First-principles data

Formula; Space group; System; Functional; Remark; Binding energy to the dislocation (positive = attractive) at a Fermi level 0.22 eV above the VBM [eV]; Binding energy to the dislocation (positive = attractive) at a Fermi level 0.95 eV above the VBM [eV]
Si; Fd-3m; interstitial Cr at the perfect screw dislocation, Burgers vector 1/2⟨110⟩, line along ⟨110⟩, core structure: glide set, reconstructed with a double period, one defect per 15.4 Å of line; HSE06 on r²SCAN geometries; "the same calculation in r2SCAN missed its lab check; the clean core has a lower form, which was corrected for"; 0.78; 1.02